Simulation summary

Task: estimate the r2SCAN meta-GGA result for a chromium-on-magnesium substitution in Ca10Mg10O60Si20 glass (site-averaged, E_F at the VBM, referenced to bcc Cr and hcp Mg) (remark: the same calculation in HSE06 failed its lab check; a learned potential made the glass).
Answer: defect formation energy E_f in the +3 charge state 0.76 eV, defect formation energy E_f in the +2 charge state 0.08 eV, defect formation energy E_f in the +1 charge state 0.42 eV, defect formation energy E_f in the 0 charge state 2.72 eV and defect formation energy E_f in the -1 charge state 6.99 eV

Task: estimate the r2SCAN+rVV10 result for Ge30Se30Te40 glass (remark: a learned potential made the glass; this method failed its lab check; its conductivities tend to be low).
Answer: 100 K thermal conductivity by the Allen-Feldman (AF) method 0.119 W m⁻¹ K⁻¹, 150 K thermal conductivity by the Allen-Feldman (AF) method 0.124 W m⁻¹ K⁻¹, 200 K thermal conductivity by the Allen-Feldman (AF) method 0.126 W m⁻¹ K⁻¹, 250 K thermal conductivity by the Allen-Feldman (AF) method 0.127 W m⁻¹ K⁻¹, 400 K thermal conductivity by the Allen-Feldman (AF) method 0.128 W m⁻¹ K⁻¹ and 500 K thermal conductivity by the Allen-Feldman (AF) method 0.129 W m⁻¹ K⁻¹

Task: estimate the r2SCAN+rVV10 result for Te53Si25Ge22 glass (remark: a learned potential made the glass; this method failed its lab check; its conductivities tend to be low).
Answer: Allen-Feldman thermal conductivity at 300 K 0.138 W m⁻¹ K⁻¹ and thermal diffusivity at 300 K 0.114 mm²/s

Task: estimate the r2SCAN+rVV10 result for amorphous Si46Al29Sr25 oxide (remark: a learned potential made the glass).
Answer: mass density 3.161 g/cc, Young's modulus 75.997 GPa, mean coordination of the cations 4.791, average bond distance 2.029 angstrom and formation energy -3.175 eV per atom

Task: estimate the r2SCAN+rVV10 result for Ga2O3-In2O3-ZnO glass (25 mol% In2O3 and 14.8 mol% ZnO, balance Ga2O3) (remark: a learned potential made the glass; this method failed its lab check; its conductivities tend to be low).
Answer: 600 K thermal conductivity by the Allen-Feldman (AF) method 0.950 W m⁻¹ K⁻¹

Q: What does r2SCAN+rVV10 give for Si0.46N0.33H0.21 glass (mass density 2.543 g cm⁻³) (remark: a learned potential made the glass)?
A: The average H Born effective charge Z* is -0.50 e, the average N Born effective charge Z* is -2.79 e and the average Si Born effective charge Z* is 2.23 e.

Q: What does r2SCAN+rVV10 give for Si0.73H0.27 glass (mass density 2.068 g cm⁻³) (remark: a learned potential made the glass)?
A: The constant-volume specific heat (harmonic approximation, 500 K) is 0.983 J g⁻¹ K⁻¹ and the constant-volume specific heat (harmonic approximation, 600 K) is 1.02 J g⁻¹ K⁻¹.

Q: What does r2SCAN meta-GGA give for a silver-on-silicon substitution in N0.5714Si0.4286 glass (averaged over sites, Fermi level at the valence band maximum, referenced to fcc Ag and bulk elemental Si) (remark: the same calculation in HSE06 failed its lab check in oxides; a learned potential made the glass)?
A: The defect formation energy E_f in the 0 charge state is 7.94 eV, the defect formation energy E_f in the -1 charge state is 8.35 eV, the defect formation energy E_f in the -2 charge state is 9.42 eV and the defect formation energy E_f in the -3 charge state is 11.38 eV.